cubic perovskite cesium lead trichloride, (111) in-plane biaxial strain of +0.8%; PBEsol; length of lattice vector a 5.623 angstrom; ρ 4.172 g cm⁻³; mean nearest-neighbour (NN) spacing 3.039 angstrom; shortest Cl–X distance (X in the first shell) 2.811 angstrom; maximum distance from Cl to its first-shell neighbors 2.811 angstrom; out-of-plane strain ε⊥ for the (111) orientation -1.106 % [experimental value: unstrained CsPbCl3 (cubic perovskite, Pm-3m): density = 4.168 g/cm³ (323 K, X-ray); unstrained CsPbCl3 (cubic, Pm-3m): a = 5.605 Å]